DFT results

zinc-blende-type Al<sub>0.67</sub>Sc<sub>0.33</sub>N alloyed with Zn and Si at cation fractions of 8.33% and 8.33%, respectively, stress-free, one quasi-random Al24Sc16Si4Zn4N48 cell by HSE06 on r2SCAN+rVV10 geometries (remark: not checked against measurements) -> E − E<sub>wz</sub> 78.0 meV per formula unit